First-principles data

Crystal, Space group, Theory, Result
La₃Sb₃N, "C2/m, #12", r2SCAN+rVV10, average La Bader charge 1.64 e; average Sb Bader charge -1.09 e; average N Bader charge -1.67 e
C12H22Cl2MgN10O6, P-1, r2SCAN+rVV10, average Mg Bader charge 1.78 e; average C Bader charge 0.36 e; average O Bader charge -1.31 e; average N Bader charge -0.64 e; average H Bader charge 0.44 e; average Cl Bader charge -0.77 e
La₂TiZnAs₂O₂, "P4̄m2, #115", DFT-r2SCAN, average La Bader charge 1.99 e; average Ti Bader charge 1.29 e; average Zn Bader charge 0.23 e; average As Bader charge -1.40 e; average O Bader charge -1.35 e
Sc₂SbTe, "R3̄m, #166", r2SCAN+rVV10, average Sc Bader charge 1.56 e; average Sb Bader charge -1.72 e; average Te Bader charge -1.40 e